Computed values

[DFT (r2SCAN)] O3-NaScO2 in R-3m: net magnetic moment μ = 0.00 μB/atom
[DFT (r2SCAN)] Fe-Ir-Ga compound Fe3Ir3Ga2 in P-4m2, tetragonal: net magnetic moment μ = 1.22 μB/atom
[r²SCAN+rVV10] cesium aluminum iodide (CsAlI4) in P21/m, monoclinic: net magnetic moment μ = 0.00 μB/atom
[DFT (r2SCAN)] LiCoSi2 in Fm-3m: net magnetic moment μ = 0.00 μB/atom